DFT results

1. Cd$_{4}$MgO$_{5}$ (space group I-4), -0.75% uniaxial strain along [001]: r2SCAN+D4 theoretical band gap 0.70 eV